| formula | theory | remark | 0 K bond dissociation energy [eV] |
|---|---|---|---|
| gas-phase dissociation Ga(iPr)2 → Ga(iPr) + iPr | B2GP-PLYP-D3(BJ)//ωB97X-D3(BJ) | not checked against measurements | 1.08 |